DFT results

r2SCAN+rVV10 gives a free-standing (001) film of 6 cation layers cut from polar orthorhombic (Pca21) HfO2 (polar axis c, with 2 HCl taken up on each face per 26 Å² cell, faces named by its polarization as cut) (remark: not checked against measurements; the film left that phase as it relaxed, and what it became depends on the search) an out-of-plane distance between metal-ion layers 1 and 2, numbered from the positively poled face of 2.298 angstrom, an out-of-plane distance between metal-ion layers 2 and 3, numbered from the positively poled face of 2.818 angstrom, an out-of-plane distance between metal-ion layers 3 and 4, numbered from the positively poled face of 2.294 angstrom, an out-of-plane distance between metal-ion layers 4 and 5, numbered from the positively poled face of 2.818 angstrom and an out-of-plane distance between metal-ion layers 5 and 6, numbered from the positively poled face of 2.298 angstrom.